First-principles data

amorphous As28Ge23Se32S17 by r2SCAN with HSE06's shift (remark: a learned potential made the glass) → refractive index n at λ = 1550 nm 2.794
amorphous Sb46Ge20Se34 by r2SCAN with HSE06's shift (remark: a learned potential made the glass) → refractive index n at λ = 1550 nm 4.726
amorphous Si36Ge24Te40 by r2SCAN with HSE06's shift (remark: a learned potential made the glass) → refractive index n at λ = 1550 nm 3.967
a-Ga₁₂Ge₂₄Te₆₄ (at.%) by r2SCAN with HSE06's shift (remark: a learned potential made the glass) → refractive index n at λ = 1550 nm 4.155